DFT results

Mg2TiAu3 (P4/mmm), (110) surface, 8.9 Å film | vdW-DF-C09 (remark: doubtful: it includes the strain energy of another functional's geometry) | surface energy: 1.5 J/m2
NbNiSn (F-43m), (110) surface, 8.4 Å film | LDA | surface energy: 1.8 J/m2
Al5Se8(001) surface (F-43m, no. 216), 15.6-Å-thick slab | PBEsol | surface energy: 0.2 J/m2
AgPd2Sc2(100) surface (P4/mbm, no. 127), 7.3-Å-thick slab | HISS (remark: doubtful: it includes the strain energy of another functional's geometry) | surface energy: 1.5 J/m2
Pb2SSe (I41/amd), (110) surface, 4.2 Å film | HSE06 (remark: doubtful: it includes the strain energy of another functional's geometry) | surface energy: 0.2 J/m2
CrRh3 (P-6m2), (11-20) surface, 4.0 Å film | r²SCAN+rVV10 (remark: doubtful: it includes the strain energy of another functional's geometry) | surface energy: 3.0 J/m2
Mo6W3Nb(010) surface (P21/m, no. 11), 8.9-Å-thick slab | HSE12s (remark: doubtful: it includes the strain energy of another functional's geometry) | surface energy: 3.4 J/m2
Sc5GeTe4(100) surface (I4/m, no. 87), 13.7-Å-thick slab | r²SCAN+D3(BJ)-ATM+SOC (remark: doubtful: it includes the strain energy of another functional's geometry) | surface energy: 1.0 J/m2
Cu2NiCo(11-20) surface (P3m1, no. 156), 5.0-Å-thick slab | HSE06 (remark: doubtful: it includes the strain energy of another functional's geometry) | surface energy: 1.6 J/m2
PtCoIr2(110) surface (P4mm, no. 99), 5.7-Å-thick slab | r2SCAN (remark: doubtful: it includes the strain energy of another functional's geometry) | surface energy: 2.7 J/m2
Cu2MnRb2Te4(110) surface (C2/m, no. 12), 7.6-Å-thick slab | PET-OMat-S (machine-learned potential) | surface energy: 0.2 J/m2
In3Al2Sb5 (R3m), (11-20) surface, 6.8 Å film | PET-OMat-S (machine-learned potential) | surface energy: 0.4 J/m2
In2Ag4Au3(100) surface (C2/m, no. 12), 8.8-Å-thick slab | HSE06 (remark: doubtful: it includes the strain energy of another functional's geometry) | surface energy: 0.9 J/m2
AgBaF6(010) surface (C2/m, no. 12), 7.7-Å-thick slab | r2SCAN | surface energy: 0.2 J/m2
RuYSi(100) surface (P4/nmm, no. 129), 6.2-Å-thick slab | r²SCAN+SOC (remark: doubtful: it includes the strain energy of another functional's geometry) | surface energy: 1.8 J/m2
YGa3 (Pm-3m), (111) surface, 12.2 Å film | r2SCAN | surface energy: 0.9 J/m2